Calculated properties

Task: estimate the r2SCAN on HSE06 geometries result for a Cu interstitial defect paired with a C atom occupying an O lattice site in sapphire (aluminium oxide) (charge +1, spin 1, about C1 symmetry, nucleus: Al with 5 O at 1.83 to 2.03 Å and 1 C at 2.11 Å, 2.11 Å from the atom with the most spin) (remark: the isotropic part lacks core polarization).
Answer: isotropic ²⁷Al hyperfine coupling a 41.3 MHz and axial ²⁷Al hyperfine coupling b (A∥ = a + 2b) 5.41 MHz

Q: What does DD-PBE0 on HSE06 geometries give for a Cd atom occupying an Al lattice site in wurtzite aluminium nitride (space group P63mc, No. 186) (charge 0, spin 1/2, about C3v symmetry, nucleus: Al with 4 N at 1.89 to 1.90 Å, 2.8 Å from the atom with the most spin) (remark: the isotropic part lacks core polarization)?
A: The isotropic ²⁷Al hyperfine coupling a is 5.48 MHz and the axial ²⁷Al hyperfine coupling b (A∥ = a + 2b) is 0.34 MHz.

Task: estimate the DD-PBE0 on HSE06 geometries result for an In atom occupying a Sn lattice site paired with an Al atom occupying a Sn lattice site in cassiterite (stannic oxide) (charge -1, spin 1/2, about Cs symmetry, nucleus: Al with 6 O at 1.86 to 2.06 Å, part of the defect, 2.06 Å from the atom with the most spin) (remark: the isotropic part lacks core polarization).
Answer: isotropic ²⁷Al hyperfine coupling a -14.2 MHz and axial ²⁷Al hyperfine coupling b (A∥ = a + 2b) 1.00 MHz

Q: What does DD-PBE0 on HSE06 geometries give for an Al atom occupying a Si lattice site paired with an Al atom occupying a Si lattice site in 4H-carborundum (4H polytype, charge 0, spin 1, on the quasi-cubic site of Si and the quasi-cubic site of Si, about Cs symmetry, nucleus: Al with 4 C at 1.96 to 2.00 Å, part of the defect, 1.99 Å from the atom with the most spin, mean of 2 alike) (remark: the ground state is unsure; probably depends on the cell's size; the isotropic part lacks core polarization)?
A: The isotropic ²⁷Al hyperfine coupling a is -17.1 MHz and the axial ²⁷Al hyperfine coupling b (A∥ = a + 2b) is 2.87 MHz.

Q: What does DD-PBE0 on HSE06 geometries give for Al on Ga's site next to Ti on Ga's site in β-Ga2O3 (space group C2/m) (charge 0, spin 1/2, on the Ga site with 6 O at a mean 2.00 Å and the Ga site with 6 O at a mean 2.00 Å, about C1 symmetry, nucleus: Al with 6 O at 1.87 to 2.00 Å, part of the defect, 3.04 Å from the atom with the most spin) (remark: rough, as it's sensitive to the k-mesh; the isotropic part lacks core polarization)?
A: The isotropic ²⁷Al hyperfine coupling a is 23.2 MHz and the axial ²⁷Al hyperfine coupling b (A∥ = a + 2b) is 1.04 MHz.

Task: estimate the PBEsol on HSE06 geometries result for a C atom occupying an O lattice site paired with an Al atom occupying a Zr lattice site in hafnium zirconate (space group Pc, No. 7) (polar orthorhombic phase, Hf and Zr in alternate (001) planes, charge 0, spin 1/2, on the O site with 1 Hf and 2 Zr at a mean 2.11 Å, about C1 symmetry, nucleus: Al with 3 O at 1.77 to 1.85 Å and 1 C at 1.94 Å, part of the defect, 1.94 Å from the atom with the most spin) (remark: the isotropic part lacks core polarization).
Answer: isotropic ²⁷Al hyperfine coupling a -43.5 MHz and axial ²⁷Al hyperfine coupling b (A∥ = a + 2b) 1.80 MHz

Q: What does hybrid DFT (HSE06) give for an Al atom occupying a La lattice site paired with an Al atom occupying a La lattice site in hexagonal lanthanum(III) oxide (space group P-3m1, No. 164) (charge +1, spin 1/2, about C1 symmetry, nucleus: Al with 4 O at 1.77 to 1.85 Å and 1 Al at 2.65 Å, part of the defect, 3.35 Å from the atom with the most spin) (remark: the isotropic part lacks core polarization)?
A: The isotropic ²⁷Al hyperfine coupling a is -1.76 MHz and the axial ²⁷Al hyperfine coupling b (A∥ = a + 2b) is 0.49 MHz.